| Crystal | Symmetry | Case | Method | Remark | Surface energy [J/m2] |
|---|---|---|---|---|---|
| Be2NiFe (103) | P4/mmm | - | r2SCAN meta-GGA | - | 2.67 |
| PtSe (103) | P42/mmc | - | r2SCAN meta-GGA | perhaps lowered by a distortion | 0.93 |
| Bi2Ge2O7 (331) | Fd-3m | - | r2SCAN meta-GGA | may be polar | 0.86 |
| Ag4Li2Te3 (100) | P21/c | - | r²SCAN+D4 | - | 0.39 |
| TiPd3Pt4 | I4/mmm | (001) surface | r2SCAN meta-GGA | - | 1.76 |
| In5La3O12 (110) | Ia-3d | - | r2SCAN meta-GGA | - | 1.57 |
| TcTeSe (111) | F-43m | - | r²SCAN+rVV10 | - | 0.89 |
| TiGaAcSrO6 (311) | F-43m | - | r2SCAN meta-GGA | - | 1.60 |